When the monoclinic BiSb3SeTe5(010) surface (Cm, no. 8) (6.4 Å thick film) is calculated with PBE+D3(BJ) (remark: doubtful: it includes the strain energy of another functional's geometry), the surface formation energy is 0.6 J/m2.
We ran WC on the (111) surface of metallic silver (Ag) (4.7 Å thick film) (remark: doubtful: it includes the strain energy of another functional's geometry) and found that its surface formation energy is 1.0 J/m2. When Ag (Fm-3m) is measured, the mean surface energy is 1.14 J/m² (crystal-vapour).